BaYSn2 (space group P4/mmm) was studied in DFT-r2SCAN, where its electronic density of states at the Fermi level N(E$_{F}$) equals 0.48 per eV per atom.

Within r2SCAN+rVV10, Ag$_{2}$AlTe$_{3}$ (space group Cc) is found to have an electronic density of states at the Fermi level N(E$_{F}$) of 0.54 per eV per atom.

Within DFT-r2SCAN, ZrNbCu$_{2}$Ge$_{4}$ (space group P4mm) is found to have an electronic density of states at the Fermi level N(E$_{F}$) of 0.18 per eV per atom.

Within DFT-r2SCAN, HfIrPtZn (space group I$\bar{4}$m2) is found to have an electronic density of states at the Fermi level N(E$_{F}$) of 0.26 per eV per atom.

Within DFT-r2SCAN, NbW$_{4}$Mo$_{5}$ (space group P4/mmm) is found to have an electronic density of states at the Fermi level N(E$_{F}$) of 0.51 per eV per atom.

Within DFT-r2SCAN, Sr$_{13}$Al$_{14}$ (space group C2/m) is found to have an electronic density of states at the Fermi level N(E$_{F}$) of 0.40 per eV per atom.

AuGeSiP3 (space group Cm) was studied in DFT-r2SCAN, where its electronic density of states at the Fermi level N(E$_{F}$) equals 0.10 per eV per atom.

SrRh$_{2}$Sb$_{2}$ (space group C2/m) was studied in DFT-r2SCAN, where its electronic density of states at the Fermi level N(E$_{F}$) equals 0.37 per eV per atom.

Within DFT-r2SCAN, Ta$_{2}$NbAu$_{2}$ (space group I4/mmm) is found to have an electronic density of states at the Fermi level N(E$_{F}$) of 0.63 per eV per atom.

Within DFT-r2SCAN, Ti$_{3}$Nb$_{3}$Ge$_{2}$Si (space group P$\bar{6}$2m) is found to have an electronic density of states at the Fermi level N(E$_{F}$) of 0.53 per eV per atom.

Sc3TaRh4 (space group P4/mmm) was studied in DFT-r2SCAN, where its electronic density of states at the Fermi level N(E$_{F}$) equals 0.58 per eV per atom.

Ni$_{2}$IrTe$_{6}$ (space group P$\bar{3}$1m) was studied in r2SCAN+rVV10, where its electronic density of states at the Fermi level N(E$_{F}$) equals 0.37 per eV per atom.

Mg$_{3}$NiCu$_{2}$ (space group Cmmm) was studied in DFT-r2SCAN, where its electronic density of states at the Fermi level N(E$_{F}$) equals 0.37 per eV per atom.

Within DFT-r2SCAN, Y$_{4}$V$_{2}$Zn$_{3}$C$_{3}$ (space group C2/c) is found to have an electronic density of states at the Fermi level N(E$_{F}$) of 0.41 per eV per atom.

Cu$_{3}$Fe(PO$_{4}$)$_{4}$ (space group Pm) was studied in r2SCAN+U, where its electronic density of states at the Fermi level N(E$_{F}$) equals 0.15 per eV per atom.

Within DFT-r2SCAN, MgTaFe4 (space group F-43m) is found to have an electronic density of states at the Fermi level N(E$_{F}$) of 0.39 per eV per atom.